{"compound": "Cs3BS3", "space_group": "P63/m, No. 176", "method": "r2SCAN+D3(BJ)", "harmonic average of the effective mass of holes over crystal directions [m0]": 2.863}
{"compound": "Mg3Pb3Se5Te", "space_group": "P3m1, No. 156", "method": "DFT (PBEsol)", "harmonic average of the effective mass of holes over crystal directions [m0]": 0.855}
{"compound": "NaInTiF6", "space_group": "P312", "method": "DFT-LDA", "harmonic average of the effective mass of holes over crystal directions [m0]": 1.370}
{"compound": "NaPSe2", "space_group": "R3m", "method": "r2SCAN meta-GGA", "harmonic average of the effective mass of holes over crystal directions [m0]": 0.596}
{"compound": "NaLuAs2O7", "space_group": "C2", "method": "r2SCAN meta-GGA", "remark": "doubtful", "harmonic average of the effective mass of holes over crystal directions [m0]": 3.910}
{"compound": "AgAlSiS4", "space_group": "I-4, No. 82", "method": "DFT (PBEsol)", "harmonic average of the effective mass of holes over crystal directions [m0]": 1.334, "Voigt–Reuss–Hill shear modulus [GPa]": 19.76, "Young's modulus E in the Hill approximation [GPa]": 51.35, "elastic stiffness c11 [GPa]": 62.39, "elastic stiffness c12 [GPa]": 22.69}
{"compound": "MgCaTe2", "space_group": "P4/mmm, No. 123", "method": "mTASK", "harmonic average of the effective mass of holes over crystal directions [m0]": 0.375}
{"compound": "ZnCdAlGa3O8", "space_group": "P-1", "method": "DFT (PBEsol)", "remark": "doubtful", "harmonic average of the effective mass of holes over crystal directions [m0]": 1.937}
{"compound": "Zn2SnTe4", "space_group": "P-42m, No. 111", "method": "HISS+SOC", "harmonic average of the effective mass of holes over crystal directions [m0]": 0.203}
{"compound": "ordered In0.75Al0.25P0.5Sb0.5", "space_group": "Pmm2, No. 25", "method": "r2SCAN meta-GGA", "harmonic average of the effective mass of holes over crystal directions [m0]": 0.117}
{"compound": "Cs2PdPt2Se4", "space_group": "Fmmm", "method": "r2SCAN meta-GGA", "harmonic average of the effective mass of holes over crystal directions [m0]": 1.009, "maximum zone-centre vibrational frequency of the computational cell [cm⁻¹]": 236.4, "energy relative to the composition-weighted average of Cs2Pt3Se4 and Cs2Pd3Se4 in their Fmmm forms [meV/atom]": -4.3}
{"compound": "Al2Ti4O11", "space_group": "P-1, No. 2", "method": "SCAN+rVV10", "harmonic average of the effective mass of holes over crystal directions [m0]": 4.211}
{"compound": "Sr3Se2Te", "space_group": "P-3m1, No. 164", "method": "DFT-LDA", "harmonic average of the effective mass of holes over crystal directions [m0]": 0.407, "Voigt–Reuss–Hill shear modulus [GPa]": 28.39, "Young's modulus E in the Hill approximation [GPa]": 70.66, "elastic stiffness c11 [GPa]": 81.49, "elastic stiffness c12 [GPa]": 23.57}
{"compound": "Ca2HgI4", "space_group": "R-3m", "method": "DFT-LDA", "harmonic average of the effective mass of holes over crystal directions [m0]": 0.609}
{"compound": "MgAl2HfO6", "space_group": "R3, No. 146", "method": "HSE06 hybrid DFT", "remark": "doubtful", "harmonic average of the effective mass of holes over crystal directions [m0]": 1.085}
{"compound": "ScAl2N3", "space_group": "I-4m2, No. 119", "method": "mTASK", "harmonic average of the effective mass of holes over crystal directions [m0]": 1.721}